Simulation summary

When LaAgIn2 in I4/mmm is calculated with DFT (r2SCAN), the formation enthalpy is -0.48 eV per atom.
When a (0001) slab of Pt2In3 in P-3m1 is calculated with r2SCAN+rVV10, the surface energy γ is 1.26 J m⁻².
When a (100) slab of TiGeO4 in Cmmm is calculated with DFT (r2SCAN), the ionization potential (IP) is 7.82 eV.
We ran r2SCAN+rVV10 on NdCo2Ge2 in I4/mmm (remark: 4f moments left out) and found that its net magnetization is 0.00 μB per atom.
When TlIn3Se4 in I422 is calculated with r2SCAN+rVV10, the mean atomic volume is 27.6 Å³/atom.
We ran DFT (r2SCAN) on Ni8Ir3 in C2/m and found that its theoretical density is 13.53 g/cm3, its formation energy ΔEcp relative to the most competing phases is 48 meV/atom, its cohesive energy (E_coh) is 5.29 eV per atom and its electronic density of states at the Fermi level N(EF) is 1.31 per eV per atom.
When magnesium sulfide (MgS) in F-43m is calculated with DD-RSH-CAM, the calculated band gap Eg is 5.60 eV.
We ran DFT (r2SCAN) on the (111) surface of LuGe2 in Cmcm and found that its E_vac − EF is 4.02 eV.